Computed values

Formula & Space group & Case & Theory & Remark & Result & observed \\
\hline
AgCuAl & I4mm & (100) face, 14.2 Å film & DFT-r2SCAN & doubtful & density of states within about 0.2 eV of the Fermi energy 0.287 states/eV per atom & - \\
B20 MnSi & - & - & DFT-PBEsol & - & density of states within about 0.2 eV of the Fermi energy 0.735 states/eV per atom; DOS spin polarization near EF -25.69 %; maximum local spin moment 0.818 Bohr magnetons & ordered moment 0.4 μB (cubic B20, for Mn, helimagnetic ordered state) \\
MoReS4 & Pm & sheet, 2 layers & PBE+D3(BJ) & doubtful: the k-mesh, or the interpolation on it, may be too coarse & density of states within about 0.2 eV of the Fermi energy 0.486 states/eV per atom & - \\
tetragonal SrSi₂ & - & (100) face, 6.6 Å film & optB88-vdW & doubtful & density of states within about 0.2 eV of the Fermi energy 0.482 states/eV per atom & - \\
B2 ScCd & - & (110) face, 12.3 Å film & DFT-PBEsol & - & density of states within about 0.2 eV of the Fermi energy 1.226 states/eV per atom & - \\
HfTi₂ & - & thin film exposing the (100) face, about 7 Å thick ({111} on the underlying cubic axes) & DFT (LDA) & - & density of states within about 0.2 eV of the Fermi energy 1.754 states/eV per atom & - \\
Fe₃Co₂Pt & P4/mmm & (110) face, 5.9 Å film & DFT-PBE & - & density of states within about 0.2 eV of the Fermi energy 0.895 states/eV per atom; DOS spin polarization near EF -66.63 %; maximum local spin moment 2.994 Bohr magnetons & - \\
Co₂NiSi₆ & I4/mmm & (100) face, 7.6 Å film & DFT-PBEsol & - & density of states within about 0.2 eV of the Fermi energy 0.543 states/eV per atom & - \\